DFT results

Crystal & Symmetry & Case & Method & Remark & Result \\
\hline
PtCu2Al2 & C2/m & - & r2SCAN & - & near-Fermi-level density of states (DOS, window half-width ≈ 0.2 eV) 0.278 states/eV per atom \\
alpha-nickel(II) sulfide & - & (10-10)-oriented surface, 11.8 Å thin film & PBEsol & - & near-Fermi-level density of states (DOS, window half-width ≈ 0.2 eV) 0.678 states/eV per atom \\
Ga2LaNi & Cmmm, No. 65 & (100)-oriented surface, 10.7 Å thin film & PBE & - & near-Fermi-level density of states (DOS, window half-width ≈ 0.2 eV) 0.932 states/eV per atom \\
Al2CoRh & P4/mmm, No. 123 & (110)-oriented surface, 8.3 Å thin film & WC & - & near-Fermi-level density of states (DOS, window half-width ≈ 0.2 eV) 0.519 states/eV per atom; spin polarisation near the Fermi level -18.52 %; largest atomic spin magnetic moment 0.401 μ_B \\
PtNi2 & I4/mmm & (110) surface, 3.7 Å film & PBEsol & - & near-Fermi-level density of states (DOS, window half-width ≈ 0.2 eV) 1.674 states/eV per atom; spin polarisation near the Fermi level -62.23 %; largest atomic spin magnetic moment 0.766 μ_B \\
NiTi & - & (010)-oriented slab, about 10 Å thick, with palladium in place of the outermost nickel & rev-vdW-DF2 & - & near-Fermi-level density of states (DOS, window half-width ≈ 0.2 eV) 1.319 states/eV per atom \\
MoSi6W2 & C2/m, No. 12 & (001)-oriented surface, 8.9 Å thin film & PBE & - & near-Fermi-level density of states (DOS, window half-width ≈ 0.2 eV) 0.489 states/eV per atom \\
iron oxychloride & Pmmn, No. 59 & two-dimensional (2D) nanosheet, thickness 1 layer & LDA & not the ground state & near-Fermi-level density of states (DOS, window half-width ≈ 0.2 eV) 1.211 states/eV per atom; spin polarisation near the Fermi level -46.19 %; largest atomic spin magnetic moment 3.111 μ_B \\
lithium arsenide & Pm-3m, No. 221 & (111)-oriented surface, 9.1 Å thin film & r2SCAN & - & near-Fermi-level density of states (DOS, window half-width ≈ 0.2 eV) 0.349 states/eV per atom \\
GaNi3Zn2 & P4/mmm, No. 123 & (110)-oriented surface, 3.9 Å thin film & LDA & - & near-Fermi-level density of states (DOS, window half-width ≈ 0.2 eV) 0.655 states/eV per atom \\
tr3-calcium disilicide & - & (10-11)-oriented surface, 16.1 Å thin film & LDA & - & near-Fermi-level density of states (DOS, window half-width ≈ 0.2 eV) 0.370 states/eV per atom \\
LaSe & - & (110) film, about 8 Å thick, with Y for the outermost La & PBEsol & - & near-Fermi-level density of states (DOS, window half-width ≈ 0.2 eV) 0.595 states/eV per atom \\
AlCo2Cr & Fm-3m, No. 225 & (110)-oriented surface, 4.0 Å thin film & WC & - & near-Fermi-level density of states (DOS, window half-width ≈ 0.2 eV) 1.107 states/eV per atom; largest atomic spin magnetic moment 0.002 μ_B \\
Au2Ti & I4/mmm, No. 139 & - & PBE & - & near-Fermi-level density of states (DOS, window half-width ≈ 0.2 eV) 0.589 states/eV per atom; Fermi-surface average of vF 2.484 10⁵ m/s; spin polarisation near the Fermi level 43.55 %; largest atomic spin magnetic moment 0.399 μ_B \\
iridium & - & (001)-oriented surface, 9.6 Å thin film & PBE & - & near-Fermi-level density of states (DOS, window half-width ≈ 0.2 eV) 1.001 states/eV per atom \\
AlCo2Ta & P4/mmm, No. 123 & (110)-oriented surface, 3.9 Å thin film & r2SCAN & - & near-Fermi-level density of states (DOS, window half-width ≈ 0.2 eV) 0.970 states/eV per atom \\
LiO2Ti & I4_1/amd, No. 141 & (100)-oriented surface, 4.1 Å thin film & PBE & - & near-Fermi-level density of states (DOS, window half-width ≈ 0.2 eV) 0.536 states/eV per atom \\
WP2 & Cmc21 & (010) surface, 5.6 Å film & RPBE & - & near-Fermi-level density of states (DOS, window half-width ≈ 0.2 eV) 0.736 states/eV per atom \\
GaSn & I-4m2, No. 119 & - & PBE & - & near-Fermi-level density of states (DOS, window half-width ≈ 0.2 eV) 0.528 states/eV per atom; Fermi-surface average of vF 11.01 10⁵ m/s \\
ordered Ta0.5Nb0.5C & P4/mmm, No. 123 & - & PBE & - & near-Fermi-level density of states (DOS, window half-width ≈ 0.2 eV) 0.337 states/eV per atom; Fermi-surface average of vF 8.639 10⁵ m/s \\
titanium monoselenide & Pnma, No. 62 & (001)-oriented surface, 12.3 Å thin film & r2SCAN & - & near-Fermi-level density of states (DOS, window half-width ≈ 0.2 eV) 1.056 states/eV per atom \\
cobalt & Fm-3m, No. 225 & (111)-oriented surface, 10.0 Å thin film & PBEsol & doubtful & near-Fermi-level density of states (DOS, window half-width ≈ 0.2 eV) 2.353 states/eV per atom \\
O4RuV & Cmmm, No. 65 & (010)-oriented surface, 9.9 Å thin film & PBEsol & - & near-Fermi-level density of states (DOS, window half-width ≈ 0.2 eV) 0.710 states/eV per atom \\
ordered Hf0.5Ti0.5Si2 & Amm2, No. 38 & - & RPBE & - & near-Fermi-level density of states (DOS, window half-width ≈ 0.2 eV) 0.225 states/eV per atom \\